| crystal | case | theory | remark | log10(reaction probability per collision from the gas) at 300 °C, site blocking by the layer ignored |
|---|---|---|---|---|
| *CH3OH → *CH2OH + *H on Ru(0001) predosed with chlorine to 5.9 atoms nm⁻² | supercell area of 1.02 nm² | harmonic transition-state theory on rev-vdW-DF2 | this method missed its lab check on clean surfaces' barriers; any barrier to entering the layer is left out | -3.6 |